Calculated properties

| compound | space group | functional | remark | maximum zone-center phonon frequency (no LO-TO splitting) [cm-1] |
|---|---|---|---|---|
| Co2Mn | P-3m1 | GGA-PBE | without LO-TO splitting | 304 |